Calculated properties

rhombohedral Sr2RuRhO6 [No. 148], Sc_Sr center, 1 in every 6 substituted
functional: r²SCAN
remark: doubtful: it includes the strain energy of another functional's geometry
substitution energy: -0.93 eV

monoclinic RhTeCl [No. 12], free-standing 2D crystal, 3 layers thick
functional: LDA
ionization energy: 5.41 eV

K2CaSnO4 [P2/m], neutral K vacancy (site 1 of 2), 32-atom cell
functional: r²SCAN+D3(BJ)-ATM
theoretical widest gap near the Fermi level: 2.876 eV
theoretical gap between filled and empty levels: 0.000 eV

tetragonal Zr2AuAl2 [No. 127], (100) face, film 16.4 angstroms in thickness
functional: WC
density of states within about 0.2 eV of the Fermi level: 0.555 states/eV per atom

hexagonal Ga3Bi [No. 194], (10-10) face, film 11.4 angstroms in thickness
functional: OFR2
remark: doubtful: it includes the strain energy of another functional's geometry
surface energy: 0.30 J/m2

trigonal SrCaAu2Ga2 [No. 164], (11-20) face, film 9.1 angstroms in thickness
functional: PBEsol
density of states within about 0.2 eV of the Fermi level: 0.556 states/eV per atom

orthorhombic SrLaAgSTe2 [No. 63], (010) face, film 21.6 angstroms in thickness
functional: HSE06
surface energy: 0.49 J/m2

V3Al [Pm-3n], Hg substituting for Al, 1 in 8
functional: PBEsol
substitution energy: 0.80 eV